Calculated properties

Rh(CH2CHCHCH2)Cp adsorbed on Rh(211) was studied in rev-vdW-DF2, where its shortest bond from adsorbate Rh to surface Rh equals 2.59 Å, its d(C_ads–Rh_surf), shortest equals 2.14 Å, its longest C-C bond length in the adsorbate equals 1.47 Å and its r_max(Rh–C), adsorbate-internal bonds equals 2.37 Å.